Calculated properties

| Formula | Symmetry | System | Functional | Remark | Formation energy [eV/atom] |
|---|---|---|---|---|---|
| Cr3Ru | Immm | - | DFT-LDA | doubtful: it includes the strain energy of another functional's geometry | 0.13 |
| tetragonal ScBiO2S | P4mm | - | BEEF-vdW | - | -2.07 |
| tetragonal Al8Cu2RhTi | P422 | - | HSE06 hybrid DFT | doubtful: it includes the strain energy of another functional's geometry | -0.26 |
| rhombohedral LiScSe2 | R3m | - | optB88-vdW | - | -1.64 |
| rhombohedral GaTi2C | R-3m | - | PET-MAD-S 1.6 (machine-learned potential) | - | -0.87 |
| tetragonal Zr2SiPTe2 | P-4m2 | - | HSE06+D3(BJ) | - | -1.13 |
| trigonal Y3SbBi2 | P-3m1 | - | DFT-LDA | - | -1.08 |
| monoclinic Mg4Sr4Si3Ge | Pm | - | GGA-PBEsol | - | -0.46 |
| RbK2Bi | Fm-3m | - | GGA-PBEsol | - | -0.37 |
| hexagonal hafnium diphosphide (HfP2) | P6/mmm | - | rMS-RPBEl | - | -0.14 |
| tetragonal MoFr2OCl5 | I4mm | - | r2SCAN meta-GGA | - | -1.86 |
| hexagonal RuZrHf2N4 | P-6m2 | - | r2SCAN meta-GGA | - | -1.07 |
| cubic NaRb2AsF6 | Fm-3m | - | RPA@r²SCAN | - | -2.64 |
| rhombohedral Al2CuLiO4 | R-3m | periodic 1/1 multilayer | r2SCAN meta-GGA | - | -2.56 |
| rhombohedral ZnRb4As2 | R-3m | - | GGA-PBEsol | - | -0.40 |
| monoclinic SnSeTe | C2/m | - | PET-OMat-S (machine-learned potential) | doubtful: it relaxed to a cell whose proportions differ from the given one's by over 8% | -0.21 |
| trigonal Ca2BaBr6 | P-31m | - | DFT-LDA | - | -2.39 |
| Cu3Ag | Cmmm | - | r²SCAN+SOC | - | 0.12 |
| ScRhPdCu | Pmmm | - | r²SCAN+D3(BJ)-ATM | - | -0.68 |
| rhombohedral PdNi5 | R32 | - | r2SCAN meta-GGA | - | 0.08 |
| monoclinic MoWSnTe6 | Cm | - | r²SCAN+rVV10 | - | -0.04 |
| tetragonal CaKSb | P4/nmm | - | PET-MAD-S 1.6 (machine-learned potential) | - | -1.00 |
| trigonal sodium silicide (NaSi) | P3m1 | - | rev-vdW-DF2 | - | 0.03 |
| CaZn3SeTeS2 | Pmm2 | - | HSE06 hybrid DFT | - | -1.07 |
| AlLaSn | P4/nmm | - | GGA-PBEsol | - | -0.48 |
| rhombohedral NiIrLa2 | R3m | - | optB88-vdW | doubtful: it includes the strain energy of another functional's geometry | -0.40 |
| monoclinic Sr2SiGeO6 | P21 | - | PBEsol+D3(BJ) | doubtful: it includes the strain energy of another functional's geometry | -2.71 |
| Pb5Au2O8 | I4/mmm | - | GGA-PBEsol | - | -0.75 |
| Ti6GaN | R-3 | - | rev-vdW-DF2 | doubtful: it includes the strain energy of another functional's geometry | -0.65 |
| tetragonal AlW2 | I4/mcm | - | r2SCAN meta-GGA | - | 0.18 |
| tetragonal SnAl4As2Se | I-42m | - | optB86b-vdW | doubtful: it includes the strain energy of another functional's geometry | -0.36 |
| tetragonal AgWTaTi | P4mm | - | optB88-vdW | - | 0.06 |